DFT results

ScRu3C (space group #221) (relaxed using the r2SCAN functional) was studied in LAK + Boltzmann transport with a constant mean free path (remark: not checked against measurements), where its three-axis average of the transverse orbital MR at a field-mean free path product of 100 T nm equals 0.51 %, its three-axis average of the transverse orbital MR at a field-mean free path product of 1000 T nm equals 26 %, its orbital Δρ∥/ρ0 averaged over three axes at Bℓ = 100 T·nm equals 0.041 % and its orbital Δρ∥/ρ0 averaged over three axes at Bℓ = 1000 T·nm equals 0.83 %.
Within r²SCAN, Zr2CuSi4 (space group #63) (relaxed using the r2SCAN functional, c the shortest axis and b the longest) is found to have a G/A (ballistic) across (111) of 0.337 ×10¹⁵ S/m².
Within ωB97M-V//ωB97X-D3(BJ), the reaction RuI2(CO)⁺(g) → RuI(CO)⁺(g) + I(g) (remark: not checked against measurements; includes a large, rough spin-orbit shift; a ground state's spin is unsure) is found to have an E_diss at 0 K of 1.68 eV.
Within RPBE, the C11b WSi2(110) / 7 atomic planes of Ti-terminated rock-salt TiN(111) / C11b WSi2(110) junction (listed from the bottom up, matched at 3:7:3 surface cells, strained by up to 1%, each crystal's close-packed rows turned from the last one's by 19° then 19°) (remark: the same calculation in r2SCAN missed its lab check; an idealized interface) is found to have a work of adhesion of the top WSi2 on TiN of 3.98 J/m².
An O atom (neighbours Ga at 1.82 Å (which has 4 O), In at 2.11 Å (5 O), In at 2.14 Å (4 O); 3.98 Å from the defect) at an O vacancy holding one H (charge 0; as H on metal; the missing O was bonded to 1 In, 1 Ga and 1 Zn; nearest metals Ga at 1.8 Å, In at 2.1 Å, Zn at 2.5 Å, Ga at 2.9 Å and Zn at 3.1 Å) in In-Ga-Zn oxide (amorphous, 1:2:1 metal atomic ratio) was studied in r²SCAN (remark: not checked against measurements; a learned potential made the glass; it may ionize in a larger cell; this form is never the stable one in HSE06), where its ¹⁷O a_iso equals -104 MHz, its oxygen-17 principal hyperfine parameter A of smallest magnitude equals -96.0 MHz, its ¹⁷O hyperfine principal value (intermediate in magnitude) equals -96.0 MHz and its principal value of A(¹⁷O) with the largest magnitude equals -121 MHz.
An ordered monolayer of the thiol C8H18S (R-SH → RS* + H*, R = octyl, H* on a surface anion) on bare AlN(10-10) surface (Γ = 2.59 molecules nm⁻², 2/cell) was studied in r²SCAN+rVV10 on rev-vdW-DF2 geometries (remark: this kind of calculation missed its lab check; such changes were mostly too negative), where its WF shift vs. uncoated substrate (flat-band vacuum-level step) equals -0.70 eV.
a Si vacancy (V_Si) near the interface of a coherent Si0.5Ge0.5 film on Si(001) (Δz = 2.0 Å into Si from interface 1, site with coordination 4 (all Si)) was studied in HSE06 (remark: one site in one model), where its net spin moment of the cell at charge +2 equals 0.00 μ_B and its shortest Si-Si distance across the vacancy in charge state +2 equals 3.75 Å.
Within r²SCAN+rVV10, the reaction B (adatom) + Si (top layer) → B (top layer) + Si (adatom) (an adatom's exchange into the top layer) on clean 2×1 surface of pseudomorphic Si0.75Ge0.25(001) with the Si in-plane lattice parameter (in-plane strain −1.0%) (cell cross-section 2.36 nm² parallel to the surface) (remark: not checked against measurements; one random arrangement of the alloy) is found to have a ΔrE of -0.29 eV and an E_rxn to the product, at the best site located of -0.49 eV.
Within r²SCAN, P on O's site in MgO (space group Fm-3m) (net spin 1 μB at charge 0 and 0 μB at charge -1) (remark: such values missed their lab check) is found to have a lattice relaxation energy in charge state 0, starting from the relaxed structure of charge state -1 of 1.01 eV, a dimensionless Huang–Rhys coupling constant S for the defect relaxing in charge state 0 from its charge -1 geometry of 15, an effective mode energy in charge state 0, one-dimensional 0/-1 configuration coordinate of 56 meV, a lattice relaxation energy in charge state -1, starting from the relaxed structure of charge state 0 of 1.06 eV, a dimensionless Huang–Rhys coupling constant S for the defect relaxing in charge state -1 from its charge 0 geometry of 16 and an effective mode energy in charge state -1, one-dimensional 0/-1 configuration coordinate of 58 meV.
Within rev-vdW-DF2//r²SCAN+rVV10, the reaction In* + 3 F* + C2H6(g) → In vacancy + InF2(C2H5)(g) + HF(g) at a top In atom (originally bonded to 6 F) on InF3(01-12) surface (simulation cell with a 1.17 nm² cross-section parallel to the surface) (remark: r2SCAN+rVV10 missed its lab check on which materials etch) is found to have an energy of the overall reaction per atom removed of 4.64 eV.
Within rev-vdW-DF2, the surface reaction CH2CC(ads) + O(ads) → CHCC(ads) + OH(ads) on Mo(110) (remark: not checked against measurements) is found to have an energy of reaction with all species adsorbed separately of 0.71 eV.
Ta_4 on Si(111) terminated with 1 ML CH3, counted as one CH3 per top Si atom (best structure from the search, no reaction with the substrate) was studied in PBEsol (remark: the same calculation in r2SCAN+rVV10 missed its lab check; rests on an intact structure that is metastable against reacting with the surface), where its formation energy per atom with respect to bulk metal equals 3.91 eV, its binding energy per atom relative to free atoms (positive = bound) equals 5.02 eV and its dissociation energy into adsorbed 2-atom and 2-atom clusters equals 6.51 eV.